First-principles data

## monoclinic HfO2, Sc-for-Hf substitution next to a W-for-Hf substitution, charge +2, spin 1/2, about C1 symmetry, nucleus: O with 1 W at 1.98 Å, 1 Hf at 2.10 Å and 1 Sc at 2.10 Å, 2.75 Å from the atom with the most spin
PBEsol on HSE06 geometries results
isotropic ¹⁷O hyperfine coupling a: -5.39 MHz
axial ¹⁷O hyperfine coupling b (A∥ = a + 2b): -6.84 MHz
quadrupole coupling eQVzz/h of ¹⁷O: -2.52 MHz
net spin on the atom (in its Voronoi cell): 0.043 electrons

## solid Cr(C2HF2N)(CO)5 (C2HF2N has SMILES [C-]#[N+]C(F)F), P-1 molecular crystal with 2 formula units in the primitive unit cell
r2SCAN+rVV10//rev-vdW-DF2 results
remark: the same calculation in rev-vdW-DF2 missed its lab check on differences between like compounds; melting and decomposition are ignored; a very soft mode may overstate the entropy and pressure
log10 of the vapor pressure in Pa (-75 °C): -7.1
log10 of the vapor pressure in Pa (-25 °C): -1.8
log10 of the vapor pressure in Pa (25 °C): 1.7
sublimation temperature at a vapor pressure of 1 Torr: 305 K

## rhombohedral YOF [R-3m, No. 166], Se-for-F substitution
HSE06 results
remark: a further charge may be stable; not checked against measurements
highest stable charge: 5 e
lowest stable charge: -1 e

## ZrSi2 [Cmcm, No. 63], Pt-for-Zr substitution, rich limits from the elemental reference phases or the onset of spontaneous vacancy formation, neglecting secondary compound phases
PBEsol on r2SCAN geometries results
remark: not checked against measurements
solution energy (Zr-rich, Pt from bulk Pt): 2.64 eV
solution energy (Si-rich, Pt from bulk Pt): 0.36 eV